formula & space group & theory & remark & result \\
\hline
Hf8SmCaC3N7 & P2/m & r²SCAN & 4f moments left out & magnetic moment 0.00 μB per atom \\
SrNaHO & Amm2 & r²SCAN & - & magnetic moment 0.00 μB per atom \\
NbLi3O4 & C2/m & HSE06 & - & theoretical least direct gap 5.48 eV \\
Sn4SF6 & R3 & r²SCAN & - & electronic permittivity by r2SCAN 4.73 \\